First-principles data

When Bi1 Mn1 Pd6 (P4/mmm, tetragonal) is calculated with r²SCAN+rVV10, the surface energy of the lowest termination of the easiest face is 1.02 J/m².
When Ba1 Cu1 Si1 (P6_3/mmc, hexagonal) is calculated with r²SCAN, the surface energy of the lowest termination of the easiest face is 0.32 J/m² and the work function of the lowest termination of the easiest face is 2.30 eV.
When ZnSc3N2 (P63/mmc) is calculated with r²SCAN, the surface energy of the lowest termination of the easiest face is 1.65 J/m² and the work function of the lowest termination of the easiest face is 4.01 eV.
We ran r²SCAN on Fe3 Mn13 (Amm2, orthorhombic) and found that its surface energy of the lowest termination of the easiest face is 1.60 J/m² and its work function of the lowest termination of the easiest face is 3.76 eV.
When Sc2PtSi (Amm2) is calculated with r²SCAN, the surface energy of the lowest termination of the easiest face is 1.47 J/m².
When C4 Nb2 Ti3 (C2/m, monoclinic) is calculated with r²SCAN, the surface energy of the lowest termination of the easiest face is 1.96 J/m² and the work function of the lowest termination of the easiest face is 3.99 eV.
We ran r²SCAN on alpha-Ta5Si3 and found that its surface energy of the lowest termination of the easiest face is 1.93 J/m² and its work function of the lowest termination of the easiest face is 4.44 eV.
When W7Mo (Im-3m) is calculated with r²SCAN, the surface energy of the lowest termination of the easiest face is 3.14 J/m² and the work function of the lowest termination of the easiest face is 4.48 eV.
We ran r²SCAN on Sc1 Si1 W1 (P-62m, hexagonal) and found that its surface energy of the lowest termination of the easiest face is 1.46 J/m².
We ran r²SCAN on B1 Hf5 N4 (I4/m, tetragonal) and found that its surface energy of the lowest termination of the easiest face is 1.72 J/m².
When Hf3 Te2 (I4/mmm, tetragonal) is calculated with r²SCAN+rVV10, the surface energy of the lowest termination of the easiest face is 0.23 J/m² and the work function of the lowest termination of the easiest face is 4.09 eV.
When B1 Gd1 Mg1 Ni3 (P6/mmm, hexagonal) is calculated with r²SCAN+rVV10, the surface energy of the lowest termination of the easiest face is 1.14 J/m² and the work function of the lowest termination of the easiest face is 4.24 eV.
When Bi1 Sc2 Te1 (R-3m, rhombohedral) is calculated with r²SCAN, the surface energy of the lowest termination of the easiest face is 0.43 J/m² and the work function of the lowest termination of the easiest face is 3.50 eV.
When Ga1 Sc6 Si2 (P-62m, hexagonal) is calculated with r²SCAN, the surface energy of the lowest termination of the easiest face is 1.32 J/m².
When Sr2CuSn6 (Amm2) is calculated with r²SCAN, the surface energy of the lowest termination of the easiest face is 0.63 J/m².
We ran r²SCAN on Au3 In1 Rb3 (C2/m, monoclinic) and found that its surface energy of the lowest termination of the easiest face is 0.13 J/m².
We ran r²SCAN+rVV10 on Li3Sc5S8 (R-3m) and found that its surface energy of the lowest termination of the easiest face is 0.65 J/m² and its work function of the lowest termination of the easiest face is 3.43 eV.